Simulation summary

an O vacancy near the interface of amorphous SiO2 on β-Ga2O3(-201), 1.0 Å into the β-Ga2O3 from interface 1, at a site bonded to 3 Ga + 1 Si / TASK (remark: one site in one model; shallow levels aren't counted) / stable charge with the Fermi level at the VBM of β-Ga2O3: 2 e / stable charge with the Fermi level at the CBM of β-Ga2O3: 0.00 e